First-principles data

ZnGaInO₄, recoiling O atom, layered, Ga/Zn-ordered structure, axes b < a < c, bonded to 3 In and 1 Zn, 182-atom cell at 0 K, kicked about 3° off [010], 43° from pointing at a bonded neighbour, on a line that passes 0.2 Å from the O atom 3.3 Å ahead
functional: r2SCAN molecular dynamics
remark: this method missed its lab check in oxides; may be off, as a trajectory didn't conserve energy well; may depend on the k-points and the cell's size
threshold displacement energy for any permanent damage: 13.7 eV
threshold displacement energy for Frenkel pair formation (not necessarily involving the struck atom): 13.7 eV

amorphous Ga-Zn oxide (Ga:Zn = 1:5), O atom (bonded to 3 Ga; 3.79 Å from the defect) at interstitial H (charge -1; as a hydroxyl; nearest metals Zn at 2.4 Å, Ga at 2.4 Å, Zn at 2.5 Å, Zn at 2.7 Å and Zn at 2.7 Å)
functional: LAK on r2SCAN geometries
remark: such values missed their lab check; a learned potential made the glass; metals trap two of the electrons, and in HSE06 such forms are almost never as stable as charge +1; includes a lasting rearrangement of the glass
¹⁷O NMR quadrupolar coupling parameter C_Q: 4.89 MHz